Relaxed structures from a DFT study of interstitial Li at the perfect basal screw dislocation in GaN (P63mc)

They can include metastable forms and reference structures, such as a clean host or a free molecule. Learned potentials proposed many of the starting structures, and made any amorphous part.

The defect in the perfect supercell (Ga288LiN288), relaxed in r2SCAN:
577
Lattice="16.5425 -15.5511 0 16.5425 15.5511 0 0 0 12.7345" pbc="T T T"
Ga 14.704 -12.962 0
N 14.707 -11.011 0.001
N 20.218 -11.002 0
Ga 12.867 -10.371 0
N 12.869 -8.419 0
N 18.381 -8.413 0
N 23.893 -8.416 -0.001
Ga 9.195 -7.783 0
Ga 14.705 -7.776 0
Ga 20.219 -7.773 -0.001
N 9.193 -5.828 0
N 14.706 -5.824 0
N 20.219 -5.822 0
N 25.73 -5.826 0
Ga 7.358 -5.194 -0.001
Ga 12.869 -5.187 0
Ga 18.381 -5.183 0
Ga 23.892 -5.186 0
N 7.352 -3.237 0
N 12.868 -3.234 0
N 18.381 -3.231 0
N 23.892 -3.233 0
Ga 9.198 -2.599 0
Ga 14.707 -2.594 0
Ga 20.218 -2.593 0
Ga 25.729 -2.596 -0.001
N 3.659 -0.663 0.029
N 14.705 -0.641 0
N 20.219 -0.64 0
N 25.733 -0.643 0
N 31.254 -0.647 0.002
Ga 12.869 -0.004 -0.001
Ga 18.381 -0.002 0
Ga 23.894 -0.004 0
Ga 29.407 -0.004 0.001
N 7.353 1.95 -0.001
N 12.866 1.949 -0.001
N 23.896 1.95 0
N 29.412 1.947 0.001
N 18.381 1.951 0
Ga 14.704 2.588 0
Ga 20.219 2.588 0
Ga 25.733 2.587 0
N 9.189 4.541 0
N 14.703 4.542 0
N 20.219 4.543 0
N 25.735 4.54 0
Ga 12.864 5.177 0
Ga 18.38 5.178 0
Ga 23.897 5.176 0.001
N 12.862 7.13 -0.001
N 18.381 7.136 0
N 23.898 7.131 0.001
Ga 9.189 7.772 -0.001
Ga 20.22 7.767 -0.001
N 18.388 12.33 0.013
N 15.631 -13.61 1.592
Ga 17.456 -12.944 1.592
N 11.95 -11.011 1.592
N 17.462 -11.002 1.592
Ga 15.621 -10.364 1.592
Ga 21.139 -10.361 1.592
N 10.113 -8.419 1.591
N 15.625 -8.415 1.592
N 21.137 -8.413 1.592
Ga 11.951 -7.78 1.592
Ga 17.462 -7.773 1.592
Ga 22.976 -7.776 1.592
N 6.434 -5.825 1.592
N 11.95 -5.827 1.592
N 17.462 -5.822 1.592
N 22.975 -5.824 1.592
Ga 10.114 -5.19 1.592
Ga 15.625 -5.184 1.592
Ga 21.137 -5.184 1.592
Ga 26.647 -5.189 1.592
N 4.583 -3.222 1.592
N 10.112 -3.236 1.592
N 15.624 -3.232 1.592
N 21.137 -3.232 1.592
N 26.647 -3.235 1.592
Ga 6.441 -2.597 1.592
Ga 11.952 -2.596 1.592
Ga 17.462 -2.593 1.592
Ga 22.974 -2.594 1.592
Ga 28.481 -2.598 1.592
Li 2.756 -1.387 1.591
N 0.953 -0.663 1.592
N 6.458 -0.642 1.592
N 11.95 -0.643 1.592
N 17.462 -0.64 1.592
N 22.976 -0.641 1.592
N 28.491 -0.645 1.592
Ga 10.116 -0.004 1.592
Ga 15.625 -0.003 1.592
Ga 21.137 -0.003 1.592
Ga 26.65 -0.005 1.592
Ga 32.17 -0.009 1.592
Ga 4.674 0.054 1.592
N 10.108 1.949 1.592
N 26.654 1.948 1.592
N 4.601 1.973 1.592
N 15.623 1.951 1.592
N 21.138 1.951 1.592
Ga 6.45 2.607 1.592
Ga 11.948 2.587 1.592
Ga 17.462 2.588 1.592
Ga 22.976 2.587 1.592
Ga 28.49 2.588 1.592
N 11.945 4.54 1.592
N 17.461 4.544 1.592
N 22.976 4.542 1.592
N 6.435 4.55 1.592
Ga 10.108 5.18 1.592
Ga 15.622 5.178 1.592
Ga 21.139 5.178 1.592
Ga 26.654 5.178 1.592
N 10.106 7.133 1.592
N 15.621 7.135 1.592
N 21.138 7.136 1.591
Ga 11.943 7.768 1.592
Ga 17.459 7.767 1.592
Ga 22.979 7.767 1.592
N 11.943 9.723 1.592
N 17.456 9.732 1.592
Ga 15.6 10.332 1.592
Ga 21.142 10.354 1.592
N 15.568 12.291 1.592
Ga 17.363 12.879 1.592
N 18.377 -13.578 3.189
Ga 14.704 -12.962 3.183
N 14.707 -11.011 3.183
N 20.218 -11.002 3.184
Ga 12.867 -10.371 3.183
Ga 18.38 -10.36 3.185
N 12.869 -8.419 3.183
N 18.381 -8.412 3.184
N 23.893 -8.416 3.184
Ga 9.195 -7.783 3.183
Ga 14.705 -7.776 3.184
Ga 20.219 -7.773 3.184
N 9.193 -5.828 3.183
N 14.706 -5.824 3.183
N 20.219 -5.822 3.184
N 25.73 -5.826 3.184
Ga 7.359 -5.193 3.184
Ga 12.869 -5.187 3.183
Ga 18.381 -5.183 3.184
Ga 23.892 -5.186 3.184
N 7.352 -3.237 3.183
N 12.868 -3.234 3.183
N 18.381 -3.231 3.183
N 23.892 -3.233 3.184
N 29.396 -3.238 3.187
Ga 9.198 -2.599 3.183
Ga 14.707 -2.594 3.183
Ga 20.218 -2.593 3.183
Ga 25.729 -2.596 3.184
N 3.659 -0.663 3.154
N 9.197 -0.645 3.185
N 14.705 -0.641 3.184
N 20.219 -0.64 3.183
N 25.733 -0.643 3.183
N 31.254 -0.647 3.182
Ga 7.371 0 3.191
Ga 12.869 -0.004 3.184
Ga 18.381 -0.002 3.183
Ga 23.894 -0.004 3.183
Ga 29.407 -0.004 3.182
Ga 1.799 0.054 3.25
N 7.353 1.95 3.184
N 12.866 1.949 3.184
N 23.896 1.95 3.183
N 29.412 1.947 3.183
N 18.381 1.952 3.183
Ga 3.679 2.607 3.189
Ga 9.195 2.59 3.185
Ga 14.704 2.587 3.184
Ga 20.219 2.588 3.183
Ga 25.733 2.587 3.183
N 9.189 4.541 3.184
N 14.703 4.542 3.184
N 20.219 4.543 3.183
N 25.735 4.54 3.183
Ga 7.354 5.185 3.186
Ga 12.864 5.177 3.184
Ga 18.38 5.178 3.184
Ga 23.897 5.176 3.183
N 12.862 7.13 3.184
N 18.381 7.136 3.183
N 23.898 7.131 3.182
Ga 9.189 7.772 3.184
Ga 14.698 7.762 3.187
Ga 20.22 7.767 3.184
N 14.696 9.717 3.189
N 20.221 9.731 3.187
Ga 12.856 10.358 3.186
Ga 18.379 10.354 3.185
N 18.388 12.329 3.171
Ga 14.679 12.952 3.198
Ga 3.725 -2.673 3.266
N 15.623 -13.601 4.776
Ga 17.453 -12.943 4.788
N 11.95 -11.011 4.775
N 17.461 -11 4.777
Ga 15.62 -10.365 4.776
Ga 21.139 -10.364 4.778
N 10.112 -8.42 4.775
N 15.624 -8.415 4.775
N 21.137 -8.415 4.776
Ga 11.95 -7.78 4.775
Ga 17.462 -7.774 4.776
Ga 22.975 -7.776 4.776
N 6.443 -5.834 4.777
N 11.951 -5.827 4.775
N 17.462 -5.823 4.775
N 22.974 -5.824 4.776
Ga 10.114 -5.191 4.776
Ga 15.625 -5.185 4.775
Ga 21.137 -5.184 4.776
Ga 26.647 -5.189 4.777
N 4.624 -3.261 4.819
N 10.112 -3.236 4.775
N 15.625 -3.233 4.775
N 21.137 -3.232 4.775
N 26.646 -3.236 4.777
Ga 6.46 -2.6 4.785
Ga 11.952 -2.597 4.775
Ga 17.462 -2.593 4.775
Ga 22.974 -2.594 4.776
Ga 28.48 -2.597 4.779
N 0.906 -0.642 4.795
N 6.428 -0.647 4.77
N 11.95 -0.643 4.776
N 17.462 -0.64 4.775
N 22.976 -0.642 4.775
N 28.491 -0.644 4.774
Ga 4.593 -0.009 4.77
Ga 10.115 -0.004 4.778
Ga 15.624 -0.003 4.776
Ga 21.137 -0.003 4.775
Ga 26.65 -0.004 4.775
Ga 32.149 0 4.785
N 4.591 1.941 4.77
N 10.109 1.948 4.776
N 26.654 1.948 4.775
N 15.623 1.95 4.775
N 21.138 1.951 4.775
Ga 6.434 2.589 4.775
Ga 11.948 2.587 4.776
Ga 17.462 2.587 4.775
Ga 22.976 2.587 4.775
Ga 28.49 2.588 4.775
N 6.431 4.54 4.775
N 11.945 4.54 4.776
N 17.461 4.542 4.775
N 22.977 4.542 4.775
Ga 10.108 5.179 4.776
Ga 15.622 5.176 4.776
Ga 21.139 5.177 4.775
Ga 26.654 5.178 4.775
N 10.106 7.132 4.776
N 15.623 7.132 4.776
N 21.14 7.134 4.775
Ga 11.943 7.769 4.777
Ga 17.459 7.767 4.776
Ga 22.983 7.761 4.776
N 11.942 9.722 4.777
N 17.46 9.726 4.774
Ga 21.15 10.33 4.791
Ga 15.618 10.358 4.777
N 15.623 12.315 4.773
Ga 17.457 12.954 4.779
N 18.38 -13.601 6.367
Ga 14.7 -12.96 6.369
N 14.706 -11.009 6.367
N 20.219 -11.011 6.366
Ga 12.866 -10.37 6.367
Ga 18.382 -10.364 6.369
N 12.869 -8.418 6.367
N 18.381 -8.414 6.367
N 23.892 -8.419 6.367
Ga 9.195 -7.784 6.367
Ga 14.705 -7.777 6.367
Ga 20.219 -7.774 6.368
N 9.196 -5.83 6.368
N 14.707 -5.825 6.367
N 20.218 -5.823 6.367
N 25.73 -5.827 6.368
Ga 7.362 -5.195 6.37
Ga 12.87 -5.188 6.367
Ga 18.381 -5.184 6.367
Ga 23.892 -5.186 6.368
N 7.364 -3.24 6.372
N 12.869 -3.235 6.366
N 18.381 -3.232 6.367
N 23.892 -3.234 6.368
N 29.407 -3.237 6.367
Ga 3.675 -2.6 6.386
Ga 9.202 -2.598 6.37
Ga 14.707 -2.595 6.367
Ga 20.218 -2.593 6.367
Ga 25.728 -2.596 6.368
N 3.674 -0.647 6.362
N 9.188 -0.644 6.367
N 14.705 -0.642 6.367
N 20.219 -0.64 6.367
N 25.732 -0.643 6.366
N 31.241 -0.646 6.37
Ga 1.836 0 6.38
Ga 7.353 -0.004 6.368
Ga 12.869 -0.004 6.368
Ga 18.381 -0.003 6.367
Ga 23.894 -0.004 6.367
Ga 29.402 -0.004 6.369
N 7.349 1.946 6.366
N 12.866 1.949 6.367
N 23.896 1.949 6.366
N 29.409 1.948 6.367
N 18.381 1.951 6.367
Ga 3.676 2.59 6.367
Ga 9.19 2.588 6.367
Ga 14.704 2.587 6.367
Ga 20.219 2.587 6.367
Ga 25.733 2.586 6.367
N 9.188 4.539 6.367
N 14.703 4.541 6.367
N 20.219 4.542 6.367
N 25.736 4.539 6.367
Ga 7.351 5.181 6.367
Ga 12.865 5.178 6.368
Ga 18.38 5.176 6.367
Ga 23.898 5.175 6.367
N 12.864 7.131 6.367
N 18.379 7.131 6.367
N 23.899 7.129 6.368
Ga 9.188 7.771 6.368
Ga 14.701 7.768 6.368
Ga 20.218 7.76 6.37
N 14.702 9.723 6.367
N 20.217 9.716 6.372
Ga 12.862 10.36 6.368
Ga 18.38 10.356 6.369
N 18.382 12.314 6.365
Ga 14.699 12.952 6.369
N 15.624 -13.602 7.959
Ga 17.459 -12.957 7.959
N 11.949 -11.011 7.959
N 17.462 -11.008 7.959
Ga 15.623 -10.367 7.959
Ga 21.138 -10.369 7.959
N 10.113 -8.42 7.959
N 15.625 -8.416 7.959
N 21.136 -8.418 7.959
Ga 11.951 -7.78 7.959
Ga 17.462 -7.774 7.959
Ga 22.974 -7.778 7.959
N 6.436 -5.831 7.959
N 11.952 -5.828 7.959
N 17.462 -5.823 7.959
N 22.974 -5.826 7.959
Ga 10.117 -5.191 7.959
Ga 15.625 -5.185 7.959
Ga 21.137 -5.184 7.959
Ga 26.648 -5.189 7.959
N 4.602 -3.242 7.959
N 10.117 -3.237 7.959
N 15.624 -3.233 7.959
N 21.136 -3.232 7.959
N 26.65 -3.236 7.959
Ga 6.441 -2.6 7.959
Ga 11.954 -2.596 7.959
Ga 17.462 -2.594 7.959
Ga 22.973 -2.594 7.959
Ga 28.485 -2.598 7.959
N 0.915 -0.647 7.959
N 6.431 -0.647 7.959
N 11.947 -0.643 7.959
N 17.462 -0.641 7.959
N 22.976 -0.641 7.959
N 28.487 -0.645 7.959
Ga 4.599 -0.004 7.959
Ga 10.11 -0.004 7.959
Ga 15.625 -0.004 7.959
Ga 21.137 -0.003 7.959
Ga 26.648 -0.005 7.959
Ga 32.16 -0.002 7.959
N 4.593 1.946 7.959
N 10.107 1.948 7.959
N 15.623 1.95 7.959
N 26.652 1.948 7.959
N 21.138 1.951 7.959
Ga 6.433 2.589 7.959
Ga 11.947 2.587 7.959
Ga 17.461 2.587 7.959
Ga 22.977 2.585 7.959
Ga 28.488 2.588 7.959
N 6.431 4.539 7.959
N 11.945 4.54 7.959
N 17.461 4.541 7.959
N 22.978 4.539 7.959
Ga 10.107 5.179 7.959
Ga 15.622 5.177 7.959
Ga 21.14 5.173 7.959
Ga 26.654 5.177 7.959
N 10.107 7.131 7.959
N 15.622 7.132 7.959
N 21.141 7.128 7.959
Ga 11.944 7.769 7.959
Ga 17.459 7.767 7.959
Ga 22.98 7.764 7.959
N 11.945 9.723 7.959
N 17.46 9.723 7.959
Ga 15.62 10.358 7.959
Ga 21.142 10.353 7.959
N 15.623 12.313 7.959
Ga 17.456 12.95 7.959
Ga 14.7 -12.96 9.549
Ga 18.382 -10.364 9.549
Ga 20.219 -7.774 9.55
Ga 7.362 -5.195 9.548
N 7.364 -3.24 9.545
Ga 3.675 -2.6 9.532
Ga 9.202 -2.598 9.548
Ga 25.728 -2.596 9.55
N 31.241 -0.646 9.547
Ga 1.836 0 9.538
Ga 7.353 -0.004 9.55
Ga 12.869 -0.004 9.55
Ga 29.402 -0.004 9.549
N 23.899 7.129 9.55
Ga 14.701 7.768 9.55
Ga 20.218 7.76 9.548
N 20.217 9.715 9.545
Ga 18.38 10.356 9.549
Ga 14.699 12.952 9.548
N 18.38 -13.601 9.55
N 14.706 -11.009 9.551
N 20.219 -11.011 9.552
Ga 12.866 -10.37 9.551
N 12.869 -8.418 9.551
N 18.381 -8.414 9.55
N 23.892 -8.419 9.55
Ga 9.195 -7.784 9.55
Ga 14.706 -7.777 9.55
N 9.196 -5.83 9.55
N 14.707 -5.825 9.551
N 20.219 -5.824 9.551
N 25.73 -5.827 9.55
Ga 12.87 -5.187 9.551
Ga 18.381 -5.184 9.551
Ga 23.892 -5.186 9.55
N 12.869 -3.235 9.551
N 18.381 -3.232 9.551
N 23.892 -3.234 9.55
N 29.407 -3.237 9.551
Ga 14.707 -2.595 9.551
Ga 20.218 -2.593 9.551
N 3.673 -0.647 9.556
N 9.188 -0.644 9.552
N 14.705 -0.642 9.551
N 20.219 -0.64 9.551
N 25.732 -0.643 9.552
Ga 18.381 -0.003 9.551
Ga 23.894 -0.004 9.551
N 7.349 1.946 9.551
N 12.866 1.949 9.55
N 23.896 1.949 9.551
N 29.409 1.948 9.55
N 18.381 1.951 9.551
Ga 3.676 2.59 9.55
Ga 9.19 2.588 9.55
Ga 14.704 2.587 9.55
Ga 20.219 2.587 9.551
Ga 25.733 2.586 9.551
N 9.188 4.539 9.551
N 14.703 4.541 9.551
N 20.219 4.542 9.551
N 25.736 4.539 9.551
Ga 7.351 5.181 9.55
Ga 12.865 5.178 9.55
Ga 18.38 5.176 9.551
Ga 23.898 5.175 9.55
N 12.864 7.131 9.55
N 18.379 7.131 9.551
Ga 9.188 7.771 9.55
N 14.702 9.723 9.55
Ga 12.862 10.36 9.55
N 18.382 12.314 9.553
N 15.623 -13.601 11.141
Ga 17.453 -12.943 11.129
N 11.95 -11.011 11.143
N 17.461 -11 11.141
Ga 15.62 -10.365 11.142
Ga 21.139 -10.364 11.14
N 10.112 -8.42 11.143
N 15.624 -8.415 11.143
N 21.137 -8.415 11.142
Ga 11.95 -7.78 11.143
Ga 17.462 -7.774 11.142
Ga 22.975 -7.776 11.142
N 6.443 -5.835 11.14
N 11.951 -5.827 11.143
N 17.462 -5.823 11.143
N 22.974 -5.824 11.142
Ga 10.114 -5.191 11.142
Ga 15.625 -5.185 11.143
Ga 21.137 -5.184 11.142
Ga 26.647 -5.189 11.141
N 4.624 -3.26 11.099
N 10.112 -3.237 11.143
N 15.625 -3.233 11.143
N 21.137 -3.232 11.142
N 26.646 -3.236 11.141
Ga 6.46 -2.599 11.132
Ga 11.952 -2.597 11.143
Ga 17.462 -2.593 11.143
Ga 22.974 -2.594 11.142
Ga 28.48 -2.597 11.139
N 0.906 -0.643 11.123
N 6.428 -0.647 11.148
N 11.95 -0.643 11.142
N 17.462 -0.64 11.143
N 22.976 -0.642 11.143
N 28.491 -0.644 11.144
Ga 4.593 -0.009 11.148
Ga 10.115 -0.004 11.14
Ga 15.624 -0.003 11.142
Ga 21.137 -0.003 11.143
Ga 26.65 -0.004 11.143
Ga 32.149 0 11.133
N 4.591 1.941 11.148
N 10.109 1.948 11.142
N 26.654 1.948 11.143
N 15.623 1.95 11.142
N 21.138 1.951 11.143
Ga 6.434 2.589 11.142
Ga 11.948 2.587 11.142
Ga 17.462 2.587 11.143
Ga 22.976 2.587 11.143
Ga 28.49 2.588 11.143
N 6.431 4.54 11.143
N 11.945 4.54 11.142
N 17.461 4.542 11.143
N 22.977 4.542 11.143
Ga 10.108 5.179 11.142
Ga 15.622 5.176 11.142
Ga 21.139 5.177 11.143
Ga 26.654 5.178 11.143
N 10.106 7.132 11.142
N 15.623 7.132 11.141
N 21.14 7.134 11.143
Ga 11.943 7.768 11.141
Ga 17.459 7.767 11.142
Ga 22.983 7.761 11.142
N 11.942 9.722 11.141
N 17.46 9.726 11.144
Ga 21.15 10.33 11.126
Ga 15.618 10.357 11.141
N 15.623 12.314 11.145
Ga 17.457 12.954 11.139
N 18.377 -13.578 12.729
Ga 18.38 -10.36 12.733
N 29.396 -3.238 12.731
Ga 3.726 -2.673 12.652
N 9.197 -0.645 12.733
Ga 7.371 0 12.727
Ga 1.798 0.054 12.668
Ga 3.679 2.606 12.729
Ga 9.195 2.59 12.733
Ga 7.354 5.185 12.732
Ga 14.698 7.762 12.731
N 14.696 9.717 12.729
N 20.221 9.731 12.731
Ga 12.856 10.358 12.732
Ga 18.379 10.354 12.733
Ga 14.68 12.952 12.72
